## free pair of neutral tellurium and tungsten atoms, lowest electronic state found, spin-unrestricted
scalar-relativistic r2SCAN results
⟨S**2⟩ at r = 1.5 Å: 2.01
⟨S**2⟩ at r = 1.6 Å: 1.01
⟨S**2⟩ at r = 1.8 Å: 1.01
⟨S**2⟩ at r = 2 Å: 1.01
⟨S**2⟩ at r = 2.2 Å: 6.09
⟨S**2⟩ at r = 2.4 Å: 6.19

## free pair of neutral iodine and iridium atoms, lowest electronic state found, spin-unrestricted
scalar-relativistic r2SCAN results
⟨S**2⟩ at r = 0.4 Å: 2.00
⟨S**2⟩ at r = 0.45 Å: 0.00
⟨S**2⟩ at r = 0.5 Å: 0.00
⟨S**2⟩ at r = 0.6 Å: 2.01
⟨S**2⟩ at r = 0.7 Å: 0.00
⟨S**2⟩ at r = 0.8 Å: 0.00

## free pair of neutral nitrogen and antimony atoms, lowest electronic state found, spin-unrestricted
scalar-relativistic r2SCAN results
⟨S**2⟩ at r = 0.45 Å: 2.01
⟨S**2⟩ at r = 0.5 Å: 2.01
⟨S**2⟩ at r = 0.6 Å: 2.00
⟨S**2⟩ at r = 0.7 Å: 2.01
⟨S**2⟩ at r = 0.8 Å: 2.01
⟨S**2⟩ at r = 0.9 Å: 2.01

## free pair of neutral magnesium and phosphorus atoms, lowest electronic state found, spin-unrestricted
scalar-relativistic r2SCAN results
⟨S**2⟩ at r = 0.9 Å: 0.76
⟨S**2⟩ at r = 1 Å: 0.76
⟨S**2⟩ at r = 1.1 Å: 0.76
⟨S**2⟩ at r = 1.2 Å: 0.76
⟨S**2⟩ at r = 1.3 Å: 0.76
⟨S**2⟩ at r = 1.4 Å: 0.76

## an isolated pair of neutral Al and Ni atoms, lowest electronic state found, spin-unrestricted
scalar-relativistic r2SCAN results
⟨S**2⟩ at r = 0.5 Å: 3.75
⟨S**2⟩ at r = 0.6 Å: 3.75
⟨S**2⟩ at r = 0.7 Å: 3.75
⟨S**2⟩ at r = 0.8 Å: 3.75
⟨S**2⟩ at r = 0.9 Å: 1.13
⟨S**2⟩ at r = 1 Å: 0.77

## free pair of neutral chlorine and selenium atoms, lowest electronic state found, spin-unrestricted
scalar-relativistic r2SCAN results
⟨S**2⟩ at r = 1.8 Å: 0.75
⟨S**2⟩ at r = 2 Å: 0.75

## free pair of neutral calcium and tungsten atoms, lowest electronic state found, spin-unrestricted
scalar-relativistic r2SCAN results
⟨S**2⟩ at r = 1.3 Å: 2.01
⟨S**2⟩ at r = 1.4 Å: 1.01
⟨S**2⟩ at r = 1.5 Å: 1.01
⟨S**2⟩ at r = 1.6 Å: 1.01
⟨S**2⟩ at r = 1.8 Å: 1.01
⟨S**2⟩ at r = 2 Å: 6.14

## single gas-phase pair of neutral Au atoms, lowest electronic state found, spin-unrestricted
scalar-relativistic r2SCAN results
⟨S**2⟩ at r = 0.45 Å: 3.00
⟨S**2⟩ at r = 0.5 Å: 0.00
⟨S**2⟩ at r = 0.6 Å: 0.00
⟨S**2⟩ at r = 0.7 Å: 0.00
⟨S**2⟩ at r = 0.8 Å: 0.00
⟨S**2⟩ at r = 0.9 Å: 0.00

## an isolated pair of neutral B and Kr atoms, lowest electronic state found, spin-unrestricted
scalar-relativistic r2SCAN results
⟨S**2⟩ at r = 1.5 Å: 0.76
⟨S**2⟩ at r = 1.6 Å: 0.76
⟨S**2⟩ at r = 1.8 Å: 0.76
⟨S**2⟩ at r = 2 Å: 0.76
⟨S**2⟩ at r = 2.2 Å: 0.76
⟨S**2⟩ at r = 2.4 Å: 0.76

## free pair of neutral fluorine and bismuth atoms, lowest electronic state found, spin-unrestricted
scalar-relativistic r2SCAN results
⟨S**2⟩ at r = 1.2 Å: 2.01
⟨S**2⟩ at r = 1.3 Å: 2.01
⟨S**2⟩ at r = 1.4 Å: 2.01
⟨S**2⟩ at r = 1.5 Å: 2.01
⟨S**2⟩ at r = 1.6 Å: 2.01
⟨S**2⟩ at r = 1.8 Å: 2.01

## an isolated pair of neutral Rb atoms, lowest electronic state found, spin-unrestricted
scalar-relativistic r2SCAN results
⟨S**2⟩ at r = 2.2 Å: 0.00
⟨S**2⟩ at r = 2.4 Å: 0.00
⟨S**2⟩ at r = 2.6 Å: 0.00
⟨S**2⟩ at r = 2.8 Å: 0.00
⟨S**2⟩ at r = 3 Å: 0.00
⟨S**2⟩ at r = 3.25 Å: 0.00

## an isolated pair of neutral Kr and Hg atoms, lowest electronic state found, spin-unrestricted
scalar-relativistic r2SCAN results
⟨S**2⟩ at r = 1.4 Å: 0.00
⟨S**2⟩ at r = 1.5 Å: 0.00
⟨S**2⟩ at r = 1.6 Å: 0.00
⟨S**2⟩ at r = 1.8 Å: 0.00
⟨S**2⟩ at r = 2 Å: 0.00
⟨S**2⟩ at r = 2.2 Å: 0.00

## free pair of neutral helium and gold atoms, lowest electronic state found, spin-unrestricted
scalar-relativistic r2SCAN results
⟨S**2⟩ at r = 1.4 Å: 0.76
⟨S**2⟩ at r = 1.5 Å: 0.75
⟨S**2⟩ at r = 1.6 Å: 0.75
⟨S**2⟩ at r = 1.8 Å: 0.75
⟨S**2⟩ at r = 2 Å: 0.75
⟨S**2⟩ at r = 2.2 Å: 0.75

## free pair of neutral beryllium and iridium atoms, lowest electronic state found, spin-unrestricted
scalar-relativistic r2SCAN results
⟨S**2⟩ at r = 1 Å: 0.75
⟨S**2⟩ at r = 1.1 Å: 0.75
⟨S**2⟩ at r = 1.2 Å: 0.77
⟨S**2⟩ at r = 1.3 Å: 0.79
⟨S**2⟩ at r = 1.4 Å: 0.81
⟨S**2⟩ at r = 1.5 Å: 0.85

## free pair of neutral carbon and neon atoms, lowest electronic state found, spin-unrestricted
scalar-relativistic r2SCAN results
⟨S**2⟩ at r = 0.07 Å: 2.01
⟨S**2⟩ at r = 0.1 Å: 2.02
⟨S**2⟩ at r = 0.125 Å: 2.02
⟨S**2⟩ at r = 0.15 Å: 2.03
⟨S**2⟩ at r = 0.2 Å: 2.04
⟨S**2⟩ at r = 0.25 Å: 2.32

## single gas-phase pair of neutral Cd atoms, lowest electronic state found, spin-unrestricted
scalar-relativistic r2SCAN results
⟨S**2⟩ at r = 0.35 Å: 6.02
⟨S**2⟩ at r = 0.4 Å: 2.01
⟨S**2⟩ at r = 0.45 Å: 0.03
⟨S**2⟩ at r = 0.5 Å: 12.01
⟨S**2⟩ at r = 0.6 Å: 1.02
⟨S**2⟩ at r = 0.7 Å: 2.01

## free pair of neutral fluorine and potassium atoms, lowest electronic state found, spin-unrestricted
scalar-relativistic r2SCAN results
⟨S**2⟩ at r = 0.125 Å: 1.00
⟨S**2⟩ at r = 0.15 Å: 1.00
⟨S**2⟩ at r = 0.2 Å: 1.00
⟨S**2⟩ at r = 0.25 Å: 1.00
⟨S**2⟩ at r = 0.3 Å: 1.00
⟨S**2⟩ at r = 0.35 Å: 1.00

## an isolated pair of neutral Ca and Sn atoms, lowest electronic state found, spin-unrestricted
scalar-relativistic r2SCAN results
⟨S**2⟩ at r = 1.2 Å: 0.00
⟨S**2⟩ at r = 1.3 Å: 0.00
⟨S**2⟩ at r = 1.4 Å: 0.00
⟨S**2⟩ at r = 1.5 Å: 0.00
⟨S**2⟩ at r = 1.6 Å: 0.00
⟨S**2⟩ at r = 1.8 Å: 0.00

## an isolated pair of neutral F and Cu atoms, lowest electronic state found, spin-unrestricted
scalar-relativistic r2SCAN results
⟨S**2⟩ at r = 1 Å: 0.00
⟨S**2⟩ at r = 1.1 Å: 0.00
⟨S**2⟩ at r = 1.2 Å: 0.00
⟨S**2⟩ at r = 1.3 Å: 0.00
⟨S**2⟩ at r = 1.4 Å: 0.00
⟨S**2⟩ at r = 1.5 Å: 0.00

## an isolated pair of neutral Na and Cs atoms, lowest electronic state found, spin-unrestricted
scalar-relativistic r2SCAN results
⟨S**2⟩ at r = 3.25 Å: 0.00

## an isolated pair of neutral Cr and Br atoms, lowest electronic state found, spin-unrestricted
scalar-relativistic r2SCAN results
⟨S**2⟩ at r = 0.25 Å: 0.75
⟨S**2⟩ at r = 0.3 Å: 3.75
⟨S**2⟩ at r = 0.35 Å: 0.77
⟨S**2⟩ at r = 0.4 Å: 0.76
⟨S**2⟩ at r = 0.45 Å: 0.76
⟨S**2⟩ at r = 0.5 Å: 0.77

## free pair of neutral potassium and lutetium atoms, lowest electronic state found, spin-unrestricted
scalar-relativistic r2SCAN results
⟨S**2⟩ at r = 0.7 Å: 0.00
⟨S**2⟩ at r = 0.8 Å: 0.00
⟨S**2⟩ at r = 0.9 Å: 0.00
⟨S**2⟩ at r = 1 Å: 2.01
⟨S**2⟩ at r = 1.1 Å: 1.01
⟨S**2⟩ at r = 1.2 Å: 1.01

## free pair of neutral nitrogen and lead atoms, lowest electronic state found, spin-unrestricted
scalar-relativistic r2SCAN results
⟨S**2⟩ at r = 1.8 Å: 0.80
⟨S**2⟩ at r = 2 Å: 0.86

## an isolated pair of neutral Br and Rh atoms, lowest electronic state found, spin-unrestricted
scalar-relativistic r2SCAN results
remark: the basis may hold a barely bound electron too tightly
⟨S**2⟩ at r = 0.35 Å: 1.00
⟨S**2⟩ at r = 0.4 Å: 2.00